PW91 run on WHfSi2 (P-6m2), on the lattice of WTiSi2 finished: DOS within ~0.2 eV of E_F = 0.400 states/eV per atom, mean Fermi velocity ⟨v_F⟩ = 4.830 10⁵ m/s
PBEsol run on HfTiO4 (P21), +0.8% biaxial strain in the (001) plane finished: longest Hf–X distance (X = first-shell neighbor) = 2.201 Å, strain perpendicular to the (001) plane = -0.632 %
PET-OMat-S (machine-learned potential) run on Ta2MoC3 (P-3m1, No. 164) (remark: without LO-TO splitting) finished: highest Γ-point phonon frequency = 619 cm^-1
GLLB-SC run on LiC (Immm), -2.25% biaxial strain in the (100) plane finished: electron band mass = 0.75 m0
PBE run on bcc elemental iron, Fmmm symmetry prior to relaxation finished: elastic stiffness constant C12 = 152.2 GPa, elastic stiffness constant C44 = 96.46 GPa, largest atomic spin magnetic moment = 2.162 μ_B, E − E_bcc = 1.33 meV per atom; vs experimental value: C12 = 135 GPa (single crystal, 293 K), C44 = 118 GPa (single crystal, 300 K), ordered moment = 2.2 μB (for Fe, polarized neutron diffraction)
PBE run on ordered Ga0.8Al0.2As0.6Sb0.4 (Cm, No. 8), +1.6% biaxial strain in (001), no Poisson relaxation finished: ⟨d_NN⟩ = 2.550 Å, shortest Al–neighbor distance in the first coordination shell = 2.527 Å, longest Al–X distance (X = first-shell neighbor) = 2.700 Å
revPBE+D3(BJ) run on ordered Al0.75Ga0.25P (P-43m, No. 215) finished: volume = 19.8 Å3/atom
PBE run on ErFeNiSi2 (I-4m2, No. 119) finished: DOS within ~0.2 eV of E_F = 2.137 states/eV per atom, degree of spin polarisation around E_F = -73.49 %, largest atomic spin magnetic moment = 2.550 μ_B